First-principles data

formula; space group; theory; calculated band gap [eV]
layered perovskite NaLaTiO4; -; HSE06 hybrid DFT; 4.0
Pd2PtIn3; P-3m1; r2SCAN meta-GGA; 0.0